Simulation summary

DD-PBE0 on HSE06 geometries predicts that a W-for-Hf substitution complexed with an Y-for-Hf substitution (W$_{Hf}$–Y$_{Hf}$) in monoclinic HfO$_{2}$ (charge -1, spin 1, about C1 symmetry, nucleus: W with 7 O at 1.99 to 2.19 Å, part of the defect and with the most spin) (remark: transition-metal guests' couplings missed their lab check; much of the isotropic part may be the PAW potential's error; the PAW potential made test molecules' isotropic parts too large; the orbital term is left out, and may be large; the isotropic part lacks core polarization) has an isotropic hyperfine parameter a for ¹⁸³W of -196 MHz.